{"formula": "B substituting for Si at the coincidence interface of tetragonal MoSi2(110) with N-terminated wurtzite AlN(000-1)", "case": "one solute atom per 0.71 nm², matched at 4:9 surface cells, rotated by 0.1°, AlN strained by -2.8% and -3.1%", "xc": "PBEsol", "remark": "not checked against measurements; an idealized interface, with no sites tried inside the AlN", "minimum segregation energy over all sites, relative to a substitutional site in bulk MoSi₂ (negative if bound) [eV]": -0.55}
{"formula": "Si substituting for Mo at the (211) twin boundary in C11b MoSi2", "case": "one antisite atom per 0.85 nm²", "xc": "PBEsol", "remark": "not checked against measurements; the antisite atom relaxes over 1 Å off that site", "minimum segregation energy over all sites, relative to a substitutional site in bulk MoSi₂ (negative if bound) [eV]": -2.05}
{"formula": "C-on-Si substitution at the tetragonal-MoSi₂(110)/Ru(0001) coincidence interface", "case": "area per solute 1.24 nm², surface cell ratio 7:19, relative rotation 4.2°, residual Ru strain 1.6% / 1.3%", "xc": "RPBE", "remark": "not checked against measurements; an idealized interface, with no sites tried inside the Ru; the solute relaxes over 1 Å off that site", "minimum segregation energy over all sites, relative to a substitutional site in bulk MoSi₂ (negative if bound) [eV]": -1.41}